First-principles data

Calculations on the gas-phase reaction Ni(MeCp)2 + HF → Ni(MeCp)F + MeCpH with transition-state theory on ωB97M(2)//PBE0-D3(BJ) (remark: not checked against measurements; far from the other functionals; the barrier from the reactants' complex may be much higher) yield a base-10 logarithm of the per-molecule reaction rate in s⁻¹ at 200 °C and p(co-reactant) = 100 Pa of -7.5, a base-10 logarithm of the per-molecule reaction rate in s⁻¹ at 300 °C and p(co-reactant) = 100 Pa of -5.7 and a base-10 logarithm of the per-molecule reaction rate in s⁻¹ at 400 °C and p(co-reactant) = 100 Pa of -4.4. Calculations on the gas-phase reaction Pd(Me-amd)2 + H2O → Pd(OH)(Me-amd) + HMe-amd (Me-amd: N,N'-dimethylacetamidinato) with transition-state theory on ωB97M(2)//PBE0-D3(BJ) (remark: not checked against measurements; the saddle lies below the separated products; the barrier from the reactants' complex may be much higher) yield a base-10 logarithm of the per-molecule reaction rate in s⁻¹ at 200 °C and p(co-reactant) = 100 Pa of -6.2, a base-10 logarithm of the per-molecule reaction rate in s⁻¹ at 300 °C and p(co-reactant) = 100 Pa of -3.3 and a base-10 logarithm of the per-molecule reaction rate in s⁻¹ at 400 °C and p(co-reactant) = 100 Pa of -1.3. With transition-state theory on ωB97M-V//PBE0-D3(BJ), we obtain for the gas-phase reaction Ir(MeCp)(CO)2 + NH3 → Ir(NH2)(CO)2 + MeCpH (remark: not checked against measurements; the saddle lies below the separated products; the barrier from the reactants' complex may be much higher) a base-10 logarithm of the per-molecule reaction rate in s⁻¹ at 200 °C and p(co-reactant) = 100 Pa of -12.3, a base-10 logarithm of the per-molecule reaction rate in s⁻¹ at 300 °C and p(co-reactant) = 100 Pa of -9.8 and a base-10 logarithm of the per-molecule reaction rate in s⁻¹ at 400 °C and p(co-reactant) = 100 Pa of -8.1. Calculations on the gas-phase reaction Cr(iPr-amd)3 + H2O → Cr(OH)(iPr-amd)2 + HiPr-amd (iPr-amd: N,N'-diisopropylacetamidinato) with transition-state theory on ωB97M-V//PBE0-D3(BJ) (remark: not checked against measurements; the saddle lies below the separated products; the barrier from the reactants' complex may be much higher) yield a base-10 logarithm of the per-molecule reaction rate in s⁻¹ at 200 °C and p(co-reactant) = 100 Pa of -5.6, a base-10 logarithm of the per-molecule reaction rate in s⁻¹ at 300 °C and p(co-reactant) = 100 Pa of -4.4 and a base-10 logarithm of the per-molecule reaction rate in s⁻¹ at 400 °C and p(co-reactant) = 100 Pa of -3.4. Calculations on the gas-phase reaction SnI4 + NH3 → SnI3(NH2) + HI with transition-state theory on PBE0-D3(BJ)//ωB97M-V (remark: not checked against measurements; the saddle lies below the separated products; the barrier from the reactants' complex may be much higher) yield a base-10 logarithm of the per-molecule reaction rate in s⁻¹ at 200 °C and p(co-reactant) = 100 Pa of -5.2, a base-10 logarithm of the per-molecule reaction rate in s⁻¹ at 300 °C and p(co-reactant) = 100 Pa of -3.7 and a base-10 logarithm of the per-molecule reaction rate in s⁻¹ at 400 °C and p(co-reactant) = 100 Pa of -2.6. Calculations on the gas-phase reaction Pt(iPr-amd)2 + H2O → Pt(OH)(iPr-amd) + HiPr-amd (iPr-amd: N,N'-diisopropylacetamidinato) with transition-state theory on ωB97M(2)//PBE0-D3(BJ) (remark: not checked against measurements; the saddle lies below the separated products; the barrier from the reactants' complex may be much higher) yield a base-10 logarithm of the per-molecule reaction rate in s⁻¹ at 200 °C and p(co-reactant) = 100 Pa of -5.9, a base-10 logarithm of the per-molecule reaction rate in s⁻¹ at 300 °C and p(co-reactant) = 100 Pa of -4.5 and a base-10 logarithm of the per-molecule reaction rate in s⁻¹ at 400 °C and p(co-reactant) = 100 Pa of -3.6. Calculations on the gas-phase reaction InI3 + H2S → InI2(SH) + HI with transition-state theory on ωB97M-V//PBE0-D3(BJ) (remark: not checked against measurements; the saddle lies below the separated products; the barrier from the reactants' complex may be much higher) yield a base-10 logarithm of the per-molecule reaction rate in s⁻¹ at 200 °C and p(co-reactant) = 100 Pa of -1.3, a base-10 logarithm of the per-molecule reaction rate in s⁻¹ at 300 °C and p(co-reactant) = 100 Pa of -0.6 and a base-10 logarithm of the per-molecule reaction rate in s⁻¹ at 400 °C and p(co-reactant) = 100 Pa of 0.0. With transition-state theory on CCSD(T)//PBE0-D3(BJ), we obtain for the gas-phase reaction ZrCp2Cl2 + H2O → ZrCpCl2(OH) + CpH (remark: not checked against measurements; the barrier from the reactants' complex may be much higher) a base-10 logarithm of the per-molecule reaction rate in s⁻¹ at 200 °C and p(co-reactant) = 100 Pa of -8.9, a base-10 logarithm of the per-molecule reaction rate in s⁻¹ at 300 °C and p(co-reactant) = 100 Pa of -6.9 and a base-10 logarithm of the per-molecule reaction rate in s⁻¹ at 400 °C and p(co-reactant) = 100 Pa of -5.4.